(101) surface of α-cristobalite SiO2 with a single-silanol density of 4.9 nm⁻², C atom (in C4H10Al; bonded to 3 H and C; 1.5 Å above the adsorbate-free surface's top heavy atom) of the adsorbed product of the step O-H* + AlEt3 → O-AlEt2* + C2H6, coverage 0.61 per nm² / r²SCAN+rVV10 (remark: the product may have lower forms) / bond length d(C-H): 1.09 Å / r(C-C): 1.54 Å
clean Ru(0001), C atom (in C3H7Cl2Si; bonded to 3 H and C) of reacted Si(nPr)Cl3 (split into C3H7Cl2Si (on Ru) and Cl (on Ru)), coverage 0.99 per nm² / r²SCAN+rVV10 (remark: other products may be lower) / bond length d(C-H): 1.09 Å / r(C-C): 1.52 Å / height above the topmost non-hydrogen atom of the adsorbate-free surface: 4.9 Å
Si(100)-(2×1), with one H on each dimer atom, C atom (in C4H10Al; bonded to 3 H and C; one of 2 alike) of the adsorbed product of the step Si-H* + AlEt3 → Si-AlEt2* + C2H6, coverage 0.85 per nm² / r²SCAN+rVV10 (remark: the product may have lower forms) / bond length d(C-H): 1.09 Å / r(C-C): 1.53 Å / height above the topmost non-hydrogen atom of the adsorbate-free surface: 3.8 Å
hydroxylated monoclinic HfO2(-111) surface (2.3 terminal OH/nm², 2.3 bridging OH/nm²), C atom (bonded to 3 H and Si; one of 3 alike) of intact adsorbed SiMe3Cl, coverage 0.76 per nm² / r²SCAN+rVV10 (remark: at best metastable, as a reacted form is lower) / bond length d(C-H): 1.09 Å / bond length d(C-Si): 1.85 Å / height above the topmost non-hydrogen atom of the adsorbate-free surface: 1.4 Å